{"formula": "Pb2Sn2SeTe3", "sg": "C2/m", "xc": "DFT (LDA)", "remark": "doubtful: the gap is so narrow that the bands may be inverted", "hole effective mass mh* harmonically averaged over directions [m0]": 0.071}
{"formula": "MgCaBa2Ge2", "sg": "Pmc21", "xc": "DFT-r2SCAN", "hole effective mass mh* harmonically averaged over directions [m0]": 0.507, "BaCaGe–BaMgGe mixing energy (Pnma endmembers as reference) [meV per atom]": 9.175}
{"formula": "TaLaSr2O6", "sg": "C2/m", "xc": "DFT-PBEsol", "hole effective mass mh* harmonically averaged over directions [m0]": 3.317, "Voigt–Reuss–Hill shear modulus [GPa]": 48.37, "Hill Young's modulus EH [GPa]": 129.5, "Γ-point frequency of the computational cell's topmost phonon branch [1/cm]": 768.5, "Hill-averaged Poisson ratio": 0.339, "polycrystalline longitudinal sound velocity [km/s]": 5.501}
{"formula": "ordered AlP0.2As0.8", "sg": "Imm2", "xc": "SCAN", "hole effective mass mh* harmonically averaged over directions [m0]": 0.419}
{"formula": "MgP2", "sg": "Pna21", "xc": "DFT-r2SCAN", "hole effective mass mh* harmonically averaged over directions [m0]": 0.850, "Voigt–Reuss–Hill shear modulus [GPa]": 25.18, "Hill Young's modulus EH [GPa]": 66.22, "Hill-averaged Poisson ratio": 0.315, "polycrystalline longitudinal sound velocity [km/s]": 6.699, "S-wave velocity of the polycrystalline material [km/s]": 3.481}
{"formula": "PtCa2O4", "sg": "Pbam", "xc": "SCAN+rVV10", "remark": "doubtful", "hole effective mass mh* harmonically averaged over directions [m0]": 1.766}
{"formula": "K2ScSbTe4", "sg": "P2/m", "xc": "mBEEF", "remark": "doubtful", "hole effective mass mh* harmonically averaged over directions [m0]": 0.622}
{"formula": "Zn2SnSiP4", "sg": "C2", "xc": "DFT-PBEsol", "hole effective mass mh* harmonically averaged over directions [m0]": 0.224, "ZnSnP2–ZnSiP2 mixing energy (I-42d endmembers as reference) [meV per atom]": 7.481}
{"formula": "Cu3CaSi4O12", "sg": "Im-3", "xc": "DFT-r2SCAN", "hole effective mass mh* harmonically averaged over directions [m0]": 3.917, "Voigt–Reuss–Hill shear modulus [GPa]": 186.1, "Hill Young's modulus EH [GPa]": 456.0, "elastic modulus C11 [GPa]": 503.5, "elastic modulus C12 [GPa]": 163.2, "elastic modulus C44 [GPa]": 197.6}
{"formula": "Sc2Al2Na4Te3Se5", "sg": "Cm", "xc": "DFT-HSE06", "hole effective mass mh* harmonically averaged over directions [m0]": 0.427, "Na2AlScTe4–Na2AlScSe4 mixing energy (P2/m endmembers as reference) [meV per atom]": 23.48}
{"formula": "Cd2Mg2TeS3", "sg": "Cm", "xc": "DFT-PBEsol", "remark": "doubtful", "hole effective mass mh* harmonically averaged over directions [m0]": 0.405}
{"formula": "GaAgMgCaSe4", "sg": "I-4", "xc": "DFT (LDA)", "hole effective mass mh* harmonically averaged over directions [m0]": 1.830, "Mg2AgGaSe4–Ca2AgGaSe4 mixing energy (I-42m endmembers as reference) [meV per atom]": 1.727}